{"formula": "SiC", "sg": "F-43m", "case": "recoiling C atom, bonded to 4 Si, 184-atom cell at 0 K, kicked about 3° off [100], 52° from pointing at a bonded neighbour, on a line that passes 0.2 Å from the C atom 4.3 Å ahead, one trajectory after a recoil of 18.8 eV", "xc": "r2SCAN molecular dynamics", "distance of the struck atom from its site (at 271.61 fs) [Å]": 3.51}